Simulation summary

When tetragonal WAu₂S₄ (P4̄2m, #111) is calculated with MACE-MPA-0+D3(BJ) (machine-learned potential), the elastic modulus C44 is 13.58 GPa and the Hill-averaged Poisson ratio is 0.291.